Simulation summary

With HSE, we obtain for Ba on Hf's site next to a vacancy of O in monoclinic HfO2 (P21/c) (on the O site with 3 Hf neighbours at a mean 2.08 Å, net spin 1 μB at charge +1 and 0 μB at charge 0) (remark: one charge is never the lowest (negative U)) a mass-weighted displacement ΔQ between charge states +1 and 0 of 3.03 amu^½ Å and a max. atomic displacement, +1/0 of 0.30 angstrom.